Calculated properties

Formula & Case & Functional & Remark & Length of the shortest silicon–nitrogen bond [Å] & Largest bonded Si–N distance [Å] & Si(surface)-O(adsorbate) bond distance [Å] \\
\hline
amorphous Si3N4 with 4.3 F and 4.3 NH per nm² & surface Si atom (bonded to 3 N, and to O of the adsorbate; 2.1 Å below the adsorbate-free surface's top heavy atom) beside reacted O2 (split into O (on N) and O (on Si)), coverage 0.86 per nm² & r²SCAN+rVV10 & one small patch, and a learned potential made the glass; the surface is metastable, as it has a lower form; other products may be lower & 1.70 & 1.73 & 1.65 \\